Computed values

Crystal	System	Theory	Remark	Initial-state In 1s binding-energy shift (relative to its element's mean in the defect-free film) [eV]	Initial-state In 1s binding-energy shift (relative to the same atom without the defect) [eV]
a-InGaZnO4	In atom (bonded to 6 O; 3.67 Å from the defect) at an O vacancy (charge 0; the missing O was bonded to 1 In, 1 Ga and 2 Zn; nearest metals In at 1.7 Å, Zn at 1.9 Å, Zn at 2.1 Å, Ga at 2.6 Å and In at 3.3 Å)	r2SCAN meta-GGA	not checked against measurements; a learned potential made the glass; with the core hole its sign may differ	0.24	0.00